When a sulfur-site vacancy in 2H-tungsten(IV) sulfide in P63/mmc (net spin 0 μB at charge 0 and 1 μB at charge -1) is calculated with DD-r²SCAN (remark: such barriers missed their lab check, and real ones can be far lower), the Eb (Marcus), electron capture, q = 0 is 0.30 eV and the Marcus barrier for hole capture in charge state -1 is 2.32 eV.
When cubic vanadium(III) nitride in Fm-3m (in tension along [111], other stresses relaxed) is calculated with RPBE (remark: in r2SCAN the structure is unstable, or nearly so, even before it's strained), the tensile Cauchy stress σ at a strain of 30% is 77.6 GPa, the tensile Cauchy stress σ at a strain of 32.5% is 82.6 GPa, the tensile Cauchy stress σ at a strain of 35% is 87.3 GPa, the tensile Cauchy stress σ at a strain of 37.5% is 91.4 GPa, the tensile Cauchy stress σ at a strain of 40% is 94.9 GPa and the tensile Cauchy stress σ at a strain of 42.5% is 97.3 GPa.
When the gas-phase dissociative ionization e⁻ + YCp2Br → YCpBr + Cp⁺ + 2 e⁻ is calculated with B2GP-PLYP-D3(BJ)//ωB97X-D3(BJ) (remark: not checked against measurements), the reaction threshold energy from thermochemistry at 0 K is 12.87 eV.
We ran hybrid DFT (HSE06) on osmium substituting for silicon in 4H-carborundum (4H polytype, charge +1, spin 1/2, on the quasi-cubic site of Si, about Cs symmetry, nucleus: Si with 4 C at 1.87 to 1.91 Å, 3.09 Å from the atom with the most spin, mean of 2 alike) (remark: the isotropic part lacks core polarization) and found that its ²⁹Si A-tensor principal component of least magnitude is -30.2 MHz, its intermediate-magnitude principal value of the ²⁹Si hyperfine tensor is -30.7 MHz and its ²⁹Si A-tensor eigenvalue of greatest magnitude is -42.3 MHz.
When the reaction O-SiH2(NEt2)* + H2O2 → O-SiH2(OOH)* + HNEt2 (co-reactant's ligand exchange; following O-H* + SiH2(NEt2)2 → O-SiH2(NEt2)* + HNEt2; the grafted Si is bonded to one O of the surface) on SiO2(101) (α-cristobalite, 4.9 single silanols/nm²) (1.63 nm² cell) is calculated with transition-state theory on HSE06-D3(BJ)//r²SCAN+rVV10 with a ωB97M-V cluster correction (remark: r2SCAN+rVV10 missed its lab check on barriers; other bonds change too), the base-10 logarithm of the forward reaction rate constant (s⁻¹) from the adsorbed complex at 300 °C is 8.9 and the base-10 logarithm of the forward reaction rate constant (s⁻¹) from the adsorbed complex at 400 °C is 9.4.
We ran r²SCAN ΔSCF on r²SCAN+rVV10 geometries on a C atom (in C4H11NSi; bonded to 2 H, N and C, and to Mo of the surface) of reacted SiH3(NEt2) (split into C4H11NSi (on Mo) and 2 × H (on Mo)) on uncovered (110) face of molybdenum (coverage 0.89 per nm²) (remark: its lab check passed, but had no case like this; other products may be lower) and found that its C 1s binding energy (referenced to the Fermi level, calibrated to one measured line) is 286.06 eV.
We ran a mean-field microkinetic model on RPBE//rev-vdW-DF2 (worse than guessing on published processes) on Mo5Si3 thermal ALD on Mo5Si3(110), Si-terminated, Mo((CH3)3CN)2(N(CH3)2)2 dose followed by SiH4 dose (doses: 10 Pa for 2 s then 100 Pa for 10 s, with 5 s purges) (remark: this model missed its lab check; growth from the precursor alone may be false; the model has no sink for the precursor's carbon, so any that stays limits growth; saturation is unsure, as dense layers rebuild the surface; no growth of Mo5Si3; that may be false, as this functional puts deposition too far uphill) and found that its net GPC (Mo, 400 °C) is 0.00 atoms/nm² and its net GPC (Si, 400 °C) is 0.00 atoms/nm².
We ran G0W0@ωB97X-D3(BJ)//ωB97X-D3(BJ) on gaseous Cu(PF3) (name: (trifluorophosphine)copper) (remark: not checked against measurements) and found that its negative of the energy of occupied level 13 relative to vacuum, counted from the highest, degenerate levels grouped is 40.5 eV.
When an O vacancy near the interface of amorphous La2O3 on amorphous SiO2 (4.1 Å into the amorphous La2O3 from interface 1, at a site bonded to 4 La) is calculated with hybrid DFT (HSE06) (remark: one site in one model; a lower electronic state wasn't relaxed; a nearby site is lower; a lower state of another sort isn't counted; not converged with the cell's size; a lower structure may be missing; this method missed its lab check), the effective correlation energy U_eff at charge state +1 is 0.80 eV.
We ran DFT (r2SCAN) on C on S's site next to C on S's site in 2H-MoS2 in P63/mmc (2H polytype, at the measured lattice, charge 0, D3h symmetry, local vibrational mode: the 2nd highest of 5, shared by the defect's C and C, 2-fold degenerate) and found that its ¹²C→¹³C isotope shift of the harmonic frequency with both defect C atoms substituted is -24.7 cm^-1.
When Re on Ta's site in amorphous Ta75Si25 (mean over sites) is calculated with PBEsol on r²SCAN geometries (remark: not checked against measurements; a learned potential made the glass; sites were chosen for an easy hop of the host's atom), the solute–vacancy binding energy for an adjacent Ta vacancy (positive = attraction) is -0.09 eV, the energy barrier for hopping into an adjacent Ta vacancy is 1.26 eV and the activation energy offset from tantalum self-diffusion by vacancy hopping (migration energy difference minus vacancy binding energy) is 0.94 eV.
We ran r²SCAN on HSE06 geometries on a defect pair of calcium substituting for aluminum and fluorine substituting for oxygen in alpha-aluminium oxide in R-3c (charge -1, spin 1/2, about C1 symmetry, nucleus: O with 4 Al at 1.86 to 1.98 Å, 1.91 Å from the atom with the most spin) (remark: this charge is never the stable one) and found that its ¹⁷O NQCC is 2.25 MHz and its N↑ − N↓ in the atom's Voronoi cell is 0.029 electrons.
When an N atom (bonded to H and 2 C; donating an H bond to O) of intact adsorbed pyrrole on bare anatase TiO2(101) (coverage 0.86 per nm²) is calculated with PBEsol ΔSCF on r²SCAN+rVV10 geometries, the N 1s core-level binding energy (CLBE, from the surface's pre-adsorption vacuum level, aligned to one measured peak) is 405.43 eV.
When an O atom (neighbours Zn at 1.79 Å (which has 3 O), Zn at 1.91 Å (4 O), Zn at 1.91 Å (4 O); 3.02 Å from the defect) at an O vacancy (charge 0; the missing O was bonded to 1 Ga and 2 Zn; nearest metals Ga at 1.5 Å, Zn at 1.5 Å, Zn at 2.2 Å, Zn at 3.2 Å and Zn at 3.6 Å) in amorphous Ga-Zn-O with Ga:Zn = 1:5 is calculated with r²SCAN with half a core hole (remark: such values missed their lab check; a learned potential made the glass), the defect-induced shift of the same atom's O K-edge onset is -0.28 eV and the E_centroid(with defect) − E_centroid(without defect) for the same atom's O K-edge absorption is 0.13 eV.
We ran CCSD(T)//ωB97X-D3(BJ) on the vapor-phase oxidative addition (OA) step CuCl + GeH4 → CuH(GeH3)Cl (remark: the same calculation in ωB97M-V missed its lab check on transition metals' reaction enthalpies; a large T1 diagnostic; a species has a lower, rearranged form; a species is a high-lying triplet, not what would really form) and found that its ΔH of reaction at 298 K is 188.5 kJ mol⁻¹.
When lithium substituting for indium in c-indium sesquioxide (C2-symmetric In site, charge +1, 1 unpaired electron) is calculated with hybrid DFT (HSE06) (remark: rough, as an atom is too loosely held to be harmonic), the on-site spring constant k_min of lithium in the most compliant direction is 1.6 eV/Å², the on-site IFC of Li (intermediate axis) is 3.6 eV/Å² and the on-site force constant of Li along the stiffest direction is 4.7 eV/Å².